Simulation summary

Bi$_{2}$GeO$_{5}$ (Cmc2$_{1}$, no. 36)
functional: DFT-HSE06
calculated widest gap in the density of states around E$_{F}$: 3.760 eV
calculated energy gap between occupied and unoccupied states: 3.760 eV
experimental value: Bi2GeO5 (orthorhombic, Cmc21): optical gap = 3.35 eV (powder, nanostructure, from absorption edge near 370 nm, nanosheet microflowers, UV-vis diffuse reflectance)

rock-salt FNa, (001) surface, 9.3 Å film
functional: SCAN
E$_{vac}$ − E$_{VBM}$: 7.2 eV

LaO$_{3}$Y (P3m1, no. 156), substitutional zirconium impurity at the yttrium site (ZrY), 1 in 6
functional: vdW-DF-cx
total spin moment m$_{s}$ of the cell: 1 Bohr magnetons
maximum spin magnetic moment on a single atom: 0.302 Bohr magnetons

hcp Ni (P6$_{3}$/mmc, no. 194), (10-10) surface, 12.9 Å film
functional: DFT-PBE
work function Φ: 4.9 eV
experimental value: Ni (phase not stated): work function = 5.15 eV (thermionic)

Al$_{3}$As$_{2}$Sb (Cm, no. 8), substitutional beryllium impurity at the aluminum site (BeAl) (next to 3 As and 1 Sb), 1 in 15
functional: PBEsol+D3
remark: doubtful: it includes the strain energy of another functional's geometry
energy of substitution: 1.1 eV

HfSSe (P2$_{1}$/m, no. 11)
functional: r²SCAN+D3(BJ)
conduction-band effective mass: 0.75 m_e

ordered Mo$_{0.75}$W$_{0.25}$Si$_{2}$ (Immm, no. 71), (010) surface, 3.9 Å film
functional: DFT-PBE
DOS near E$_{F}$ (about ±0.2 eV): 1.067 states/eV per atom

CrLi$_{2}$O$_{4}$ (Cmcm, no. 63), neutral oxygen vacancy (VO) (2-fold site), 28-atom cell, from the pure elements
functional: DFT-PBEsol
ΔE$_{f}$: 3.3 eV

ordered Hf$_{0.5}$Zr$_{0.5}$Ge$_{2}$SiO$_{8}$ (C2/m, no. 12)
functional: DFT-r2SCAN
remark: doubtful: it includes the strain energy of another functional's geometry
ΔH$_{mix}$ relative to HfGe$_{2}$SiO$_{8}$ (P2/m) and ZrGe$_{2}$SiO$_{8}$ (P2/m): 0.273 meV atom⁻¹

Mo$_{2}$N (R-3m, no. 166), (11-20) surface, 7.2 Å film
functional: RPBE
work function Φ: 3.6 eV
experimental value: Mo2N (phase not stated): work function = 5.33 eV

CN$_{2}$V$_{3}$ (P-3m1, no. 164), (10-10) surface, 5.1 Å film
functional: DFT-PBE
E$_{surf}$: 2.0 J/m²

bcc Fe (Im-3m), neutral Fe vacancy, 32-atom cell, from the pure elements
functional: DFT-PBEsol
ΔE$_{f}$: 2.5 eV
experimental value: Fe (Im-3m): vacancy formation energy = 154 kJ/mol, or 1.6 eV

ordered Ga$_{0.5}$Al$_{0.5}$Bi (P3m1, no. 156), neutral aluminum vacancy (VAl), 36-atom cell
functional: DFT-PBEsol
DOS near E$_{F}$ (about ±0.4 eV): 0.244 states/eV per atom

BN (P-6m2, no. 187), two-dimensional (2D) nanosheet, 2 layers
functional: DFT (LDA)
cleaving energy: 0.2 J/m²

AlB$_{5}$N$_{8}$Sc$_{2}$ (Cm, no. 8)
functional: DFT-r2SCAN
calculated density: 3.303 g/cc
mean NN distance: 1.566 Å
a-axis length: 10.05 Å
b lattice parameter: 5.607 Å
cell parameter along the c axis: 5.090 Å
β angle of the conventional unit cell: 97.35 °

δ-BrH$_{4}$N, (110) surface, 11.2 Å film
functional: DFT-r2SCAN
slab thickness between the outermost nuclei: 9.960 Å
minimum interatomic distance: 1.018 Å

Nb2As3P (Cm), (010) surface, 10.0 Å film
functional: optB86b-vdW
work function Φ: 4.6 eV

orthorhombic Ni$_{3}$Ta, (100) surface, 8.5 Å film
functional: DFT-PBE
E$_{surf}$: 2.2 J/m²

hcp Pd, (10-10) surface, 14.1 Å film
functional: DFT-r2SCAN
E$_{surf}$: 1.5 J/m²
experimental value: Pd (fcc, Fm-3m): mean surface energy = 2.1 J/m²

ordered MgSn$_{0.5}$Ge$_{0.5}$O$_{3}$ (R3, no. 146), neutral interstitial germanium (Ge$_\text{i}$), 40-atom cell
functional: PBE+D3(BJ)
calculated widest gap in the density of states around E$_{F}$: 1.739 eV
calculated energy gap between occupied and unoccupied states: 1.739 eV

ordered WS$_{1.5}$Se$_{0.5}$ (Cm, no. 8), two-dimensional (2D) nanosheet, 1 layer
functional: rev-vdW-DF2
calculated VBM–CBM gap: 1.8 eV

Co$_{3}$NiSi$_{4}$ (R3, no. 146)
functional: DFT-PBEsol
DOS near E$_{F}$ (about ±0.4 eV): 0.339 states/eV per atom

ordered Sn$_{1.5}$Si$_{1.5}$N$_{4}$ (P-6, no. 174), substitutional oxygen impurity at the nitrogen site (ON) (next to 3 Si), 1 in 16
functional: DFT-r2SCAN
a-axis length: 8.268 Å
cell parameter along the c axis: 3.143 Å
doped-site bond distance d$_{avg}$, averaged over the 3 nearest neighbours: 1.810 Å
relative change in volume per atom: 1.178 %

Mg4SnGeSi2N8 (P1)
functional: DFT-r2SCAN
conduction-band effective mass: 0.32 m_e

ordered Ga$_{0.4}$Al$_{0.6}$As$_{0.8}$Sb$_{0.2}$ (R3m, no. 160)
functional: DFT-PBE
heat of formation: -0.3 eV atom⁻¹

Co$_{3}$Nb (P6$_{3}$/mmc, no. 194), (0001) surface, 4.1 Å film
functional: DFT-PBE
E$_{surf}$: 2.5 J/m²

B$_{2}$NP (R3m, no. 160), (11-20) surface, 10.1 Å film
functional: PW91
remark: doubtful
work function Φ: 4.7 eV

In2PAs (P-4m2), neutral In vacancy, 32-atom cell
functional: DFT-PBEsol
mean outward displacement of first-shell atoms from the defect site: -0.357 Å
max. displacement of host atoms: 0.472 Å

ordered Mg$_{0.5}$Zn$_{0.5}$ (C2/m, no. 12)
functional: DFT-PBE
V/N: 18 Å³ per atom

Pt$_{3}$Sc$_{2}$Si$_{2}$ (Pbam, no. 55), (010) surface, 4.4 Å film
functional: DFT-PBE
calculated VBM–CBM gap: 0.0 eV

CaH2O2 (P-3m1), N substituting for O, 1 in 12
functional: r²SCAN+D3(BJ)
total spin moment m$_{s}$ of the cell: 1 Bohr magnetons

ordered CuIn$_{0.5}$Ga$_{0.5}$O$_{2}$ (P-3m1, no. 164)
functional: revPBE+D3(BJ)
conduction-band effective mass: 0.46 m_e